{"formula": "TiHfCN", "sg": "R3m", "case": "+1% uniaxial strain along [11-20]", "xc": "PBE", "lattice parameter c [Å]": 15.36, "D_calc [g/cm³]": 9.423, "mean NN distance [Å]": 2.203, "shortest Hf–X distance (X in the first shell) [Å]": 2.251, "distance from hafnium to the furthest atom in its first coordination sphere [Å]": 2.267, "average strain perpendicular to the loading direction [%]": -0.208}
{"formula": "Hf2ZrNb2N5", "sg": "I4mm", "case": "-0.8% biaxial strain in the (100) plane", "xc": "PBE", "lattice parameter c [Å]": 22.42, "D_calc [g/cm³]": 10.35, "mean NN distance [Å]": 2.223, "shortest N–X distance (X in the first shell) [Å]": 2.190, "distance from nitrogen to the furthest atom in its first coordination sphere [Å]": 2.315, "εzz (z normal to the (100) plane) [%]": 0.552}